NiAs-type MnSe (P63/mmc) by r2SCAN -> maximum local moment m$_{max}$ 4.33 μ_B, μ$_{0M}$ 0.00 T, ferromagnetic stabilization energy relative to the lowest competing magnetic order -178.7 meV per magnetic atom
Ti2Ta3HgF2 (Cm) by r2SCAN+rVV10 -> enthalpy of formation -1.14 eV/atom
K$_4$MgP$_2$ (R$\bar{3}$m, no. 166) by r2SCAN -> enthalpy of formation -0.47 eV/atom
LaNi$_2$Pt$_3$ (P6/mmm, no. 191), double counting: fixed, kelvin: 600 by PBEsol+DMFT at 600 K with a fixed double counting -> relative DMFT spectral weight of the magnetic ions at the poorer gap edge (taken as 0 for no gap or a gap set by a wide band) 0.0 %
CsAlBr$_4$ (I4$_1$/a, no. 88) by r2SCAN+rVV10 -> enthalpy of formation -1.60 eV/atom
KMnF$_4$ (P$\bar{1}$, no. 2) by r2SCAN+rVV10 -> density ρ 3.52 g/cm3, E$_{hull}$ (compound itself excluded from the hull) 49 meV atom⁻¹, cohesive energy (E$_{coh}$) 4.30 eV/atom
PbBi$_2$S$_4$ (R$\bar{3}$m, no. 166) by r2SCAN -> density ρ 6.61 g/cm3, E$_{hull}$ (compound itself excluded from the hull) 23 meV atom⁻¹, cohesive energy (E$_{coh}$) 3.22 eV/atom [observed: PbBi2S4 (galenabismuthite, Pnma): density 7.04 g/cm³ (298 K, specific gravity)]
Li$_2$Pd$_2$In (P4$_1$2$_1$2, no. 92) by r2SCAN -> enthalpy of formation -0.46 eV/atom
Ra$_3$BaO$_4$ (P$\bar{6}$m2, no. 187) by r2SCAN -> static dielectric constant ε$_0$ 36.5
ZnFeRuO$_4$ (Imma, no. 74) by r2SCAN+U -> total magnetic moment per atom 0.86 μ_B/atom
Cs$_2$BaI$_4$ (Pbam, no. 55), nonmagnetic calculation by PBE -> cell volume per atom 58.1 Å³/atom
Sr$_3$CoO$_4$ (C2/c, no. 15) by r2SCAN+U -> calculated electronic band gap 2.61 eV